DFT results

PBEsol gives Sn substituting for In (next to 4 Sb) in In4BAs2Sb3 in Cm (1 in 12) a lattice constant a of 7.484 Å, a lattice constant b of 4.318 Å, a lattice constant c of 17.98 Å, a mean distance from the doped site to its 4 nearest neighbours of 2.797 Å and a change in volume per atom of 0.635 %.
r2SCAN gives ordered CaSe0.5Te0.5 in R3m a lattice constant a of 4.804 Å, a lattice constant c of 23.84 Å, a density of 2.998 g/cm³, a mean distance to the nearest neighbour of 2.903 Å and a shortest distance between two atoms of 2.846 Å.
PBEsol predicts that NbTiSr2O6 in P4/mmm has a lattice constant a of 5.593 Å and a lattice constant c of 3.971 Å.
PBE gives Ga3Al3PAs5 in P3m1 a lattice constant a of 4.020 Å and a lattice constant c of 19.86 Å.
r2SCAN predicts that Hg2CdTe3 in C2 has a lattice constant a of 7.826 Å, a lattice constant b of 4.801 Å and a lattice constant c of 10.50 Å.
PBE+D3(BJ) gives a Sb-for-Te substitution in ordered MoS0.5SeTe0.5 in P3m1 (sublattice concentration 1/4) a lattice constant a of 3.299 Å, a lattice constant c of 12.68 Å, a mean distance from the doped site to its 3 nearest neighbours of 2.775 Å and a change in volume per atom of -0.471 %.
PBEsol gives Se substituting for N in willemite-II Si3N4 in I-43d (1 in 16) a lattice constant a of 6.583 Å, a mean distance from the doped site to its 3 nearest neighbours of 2.242 Å and a change in volume per atom of 5.950 %.
r2SCAN predicts that K substituting for Cs in CsHSO4 in P21/c (1 in 4) has a lattice constant a of 8.138 Å, a lattice constant b of 5.714 Å, a lattice constant c of 10.82 Å, a mean distance from the doped site to its 12 nearest neighbours of 3.180 Å and a change in volume per atom of -4.108 %.